DFT results

G0W0+BSE gives cubic BiLi3O4 [No. 217] a binding energy of the lowest zero-momentum exciton of 0.764 eV and a BSE refractive index at 589 nm of 2.115.